Simulation summary

compound, symmetry, functional, result
InBi, "P4/nmm, no. 129", r2SCAN+rVV10, resistivity–mean free path product along the worst axis 41.6 ×10⁻¹⁶ Ω m²
Mg2Pd9Au, P4/mmm, r2SCAN meta-GGA, resistivity–mean free path product along the worst axis 11.5 ×10⁻¹⁶ Ω m²
LaFeSi2, "R-3m, no. 166", r2SCAN meta-GGA, resistivity–mean free path product along the worst axis 36.4 ×10⁻¹⁶ Ω m²
AgCuOTe, "P4/nmm, no. 129", r2SCAN meta-GGA, resistivity–mean free path product along the worst axis 97.6 ×10⁻¹⁶ Ω m²
V8CN2, C2/m, r2SCAN meta-GGA, resistivity–mean free path product along the worst axis 17.3 ×10⁻¹⁶ Ω m²
NaZn3(CO3)4, "R32, no. 155", r2SCAN meta-GGA, resistivity–mean free path product along the worst axis 107 ×10⁻¹⁶ Ω m²; degree of spin polarization of the current -100 %
MoNi5Cu2, "I4/mmm, no. 139", r2SCAN meta-GGA, resistivity–mean free path product along the worst axis 11.6 ×10⁻¹⁶ Ω m²
Ca2PuTiN4, "P2/m, no. 10", r2SCAN meta-GGA, resistivity–mean free path product along the worst axis 582 ×10⁻¹⁶ Ω m²; degree of spin polarization of the current 80 %
HfNi2Sn2, "P4/nmm, no. 129", r2SCAN meta-GGA, resistivity–mean free path product along the worst axis 27.5 ×10⁻¹⁶ Ω m²
Ca2Ni3Al9, Cmcm, r2SCAN meta-GGA, resistivity–mean free path product along the worst axis 64.3 ×10⁻¹⁶ Ω m²
CePtSi2, "Cmcm, no. 63", r2SCAN meta-GGA, resistivity–mean free path product along the worst axis 27.3 ×10⁻¹⁶ Ω m²
TiCuGaAl, Pmmm, r2SCAN meta-GGA, resistivity–mean free path product along the worst axis 15.9 ×10⁻¹⁶ Ω m²
Y3Rh5Si2, "P4/mbm, no. 127", r2SCAN meta-GGA, resistivity–mean free path product along the worst axis 78.1 ×10⁻¹⁶ Ω m²
Nb4As3, "Cmcm, no. 63", r2SCAN meta-GGA, resistivity–mean free path product along the worst axis 26.3 ×10⁻¹⁶ Ω m²
NiCrN2, "I-42d, no. 122", r2SCAN meta-GGA, resistivity–mean free path product along the worst axis 23.1 ×10⁻¹⁶ Ω m²; degree of spin polarization of the current 100 %
Sc6P2Te3Se, C2/m, r2SCAN meta-GGA, resistivity–mean free path product along the worst axis 63.3 ×10⁻¹⁶ Ω m²
ScZr2Fe, Imm2, r2SCAN meta-GGA, resistivity–mean free path product along the worst axis 27.6 ×10⁻¹⁶ Ω m²
Sc6Ag3Zn, "P2_1/m, no. 11", r2SCAN meta-GGA, resistivity–mean free path product along the worst axis 41.5 ×10⁻¹⁶ Ω m²
FeNi5Cu2, "I4/mmm, no. 139", r2SCAN meta-GGA, resistivity–mean free path product along the worst axis 9.80 ×10⁻¹⁶ Ω m²; degree of spin polarization of the current 70 %
TbMnSi, "Pnma, no. 62", r2SCAN meta-GGA, resistivity–mean free path product along the worst axis 41.6 ×10⁻¹⁶ Ω m²
TiIr5, Cmmm, r2SCAN meta-GGA, resistivity–mean free path product along the worst axis 12.7 ×10⁻¹⁶ Ω m²
Pd4Cu7Ag, "P-1, no. 2", r2SCAN meta-GGA, resistivity–mean free path product along the worst axis 11.2 ×10⁻¹⁶ Ω m²
CaMg6Zn6, "Immm, no. 71", r2SCAN meta-GGA, resistivity–mean free path product along the worst axis 15.1 ×10⁻¹⁶ Ω m²
Ca3Zn4P2, "P-62m, no. 189", r2SCAN meta-GGA, resistivity–mean free path product along the worst axis 89.3 ×10⁻¹⁶ Ω m²
La11Rh4In9, "Cmmm, no. 65", r2SCAN meta-GGA, resistivity–mean free path product along the worst axis 51.9 ×10⁻¹⁶ Ω m²
D022 TiAl3, "I4/mmm, no. 139", r2SCAN meta-GGA, resistivity–mean free path product along the worst axis 14.9 ×10⁻¹⁶ Ω m²
Hf3Mn, "Immm, no. 71", r2SCAN meta-GGA, resistivity–mean free path product along the worst axis 18.7 ×10⁻¹⁶ Ω m²
La4CS3, P2/c, r2SCAN meta-GGA, resistivity–mean free path product along the worst axis 33.9 ×10⁻¹⁶ Ω m²
Ir3PdGa4, "P4/mmm, no. 123", r2SCAN meta-GGA, resistivity–mean free path product along the worst axis 16.1 ×10⁻¹⁶ Ω m²
Sr2Pd5Sb2, P4/mmm, r2SCAN meta-GGA, resistivity–mean free path product along the worst axis 17.0 ×10⁻¹⁶ Ω m²
ZrMn6Fe6, "Cm, no. 8", r2SCAN meta-GGA, resistivity–mean free path product along the worst axis 24.0 ×10⁻¹⁶ Ω m²; degree of spin polarization of the current 31 %
CaCuZnSn2, "I-4m2, no. 119", r2SCAN meta-GGA, resistivity–mean free path product along the worst axis 32.4 ×10⁻¹⁶ Ω m²